Within LDA, C20H16Cl4Cu4As4 (No. 2) (remark: doubtful) is found to have a mean electron mass of 4.83 electron masses.

Within HSE06, C40 CrSi2 is found to have a calculated band gap of 1.40 eV. As measured, CrSi2 (P6222) has a band gap of 0.3 eV (approximate).